DFT results

GGA-PBEsol gives neutral interstitial boron (Bᵢ) in Sr₂Mg₃GaSn₄ (space group P4̄m2) (30-atom cell) a D(E) averaged from about 0.4 eV below to about 0.4 eV above E_F of 0.321 states/eV per atom.
r2SCAN meta-GGA gives Au3Ag4Sn2 (space group C2/m) a D(E) averaged from about 0.4 eV below to about 0.4 eV above E_F of 0.298 states/eV per atom.
vdW-DF2 predicts that Sr₂Ir₂GaSi (space group P4mm) has a D(E) averaged from about 0.4 eV below to about 0.4 eV above E_F of 0.478 states/eV per atom.
HSE06 hybrid DFT predicts that lanthanum-site calcium (Ca_La) in La₂Ni₂GeAs (space group P6̄m2) (1 in 8) has a D(E) averaged from about 0.4 eV below to about 0.4 eV above E_F of 0.463 states/eV per atom.
r2SCAN meta-GGA predicts that rhodium-site ruthenium (Ru_Rh) (11-fold site) in SrRh₆Sb₃As (space group P6̄m2) (1 in 18) has a D(E) averaged from about 0.4 eV below to about 0.4 eV above E_F of 0.452 states/eV per atom.
HSE06 hybrid DFT gives Zr substituting for Ti (next to 6 N) in Ti8Si2C3N3 (space group P-3m1) (12.5% Zr) a D(E) averaged from about 0.4 eV below to about 0.4 eV above E_F of 0.237 states/eV per atom.
r2SCAN+rVV10 gives neutral interstitial copper (Cuᵢ) in Li₂ScMnS₄ (space group P2/m) (32-atom cell) a D(E) averaged from about 0.4 eV below to about 0.4 eV above E_F of 0.200 states/eV per atom, a spin polarization near E_F of 99.24 %, a cell spin magnetic moment of 17 μ_B and a largest on-site spin moment of 4.162 μ_B.
r2SCAN+rVV10 predicts that In8Bi4SeS3 (space group C222) has a D(E) averaged from about 0.4 eV below to about 0.4 eV above E_F of 0.293 states/eV per atom.